DFT results

| crystal | symmetry | method | calculated smallest direct gap [eV] |
|---|---|---|---|
| HfLi2N2 | P-3m1 | GW (G0W0@PBE) | 3.670 |